Computed values

Compound & Space group & System & Method & Remark & Average DOS within approximately ±0.2 eV of the Fermi level [states/eV per atom] \\
\hline
TiPdSi & P-62m & (10-10) surface, 9.2 Å film & MS-B86bl & - & 0.830 \\
(100)-oriented intermetallic Au2In surface & Cmc21, no. 36 & slab thickness = 6.6 Å & vdW-DF-cx & doubtful: the cells may differ in a second way, such as a distortion that only some of them made, so their differences needn't come from the stated change & 0.368 \\